Formula, Symmetry, Theory, Result
Ba4ZrAgO8, Cmmm, r2SCAN meta-GGA, density 6.282 g/cm^3; mean nearest-neighbor separation 2.230 Å; cell parameter a 5.922 Å; b lattice parameter 13.26 Å; lattice parameter c 5.902 Å; ⟨d⟩ from the Zr site to its 6 NNs 2.083 Å
Mg4Pd3Cd, "R-3m, no. 166", r2SCAN meta-GGA, density 6.536 g/cm^3; mean nearest-neighbor separation 2.726 Å; cell parameter a 4.553 Å; lattice parameter c 22.46 Å; ⟨d⟩ from the Cd site to its 14 NNs 3.004 Å
PbH4, "C2/c, no. 15", rev-vdW-DF2, density 4.452 g/cm^3; mean nearest-neighbor separation 1.776 Å; cell parameter a 8.980 Å; b lattice parameter 4.544 Å; lattice parameter c 8.846 Å; lattice parameter β (conventional cell) 119.2 deg
ScPd6In2, P-62m, r2SCAN meta-GGA, density 10.12 g/cm^3; mean nearest-neighbor separation 2.691 Å; cell parameter a 7.553 Å; lattice parameter c 3.031 Å; ⟨d⟩ from the In site to its 11 NNs 2.845 Å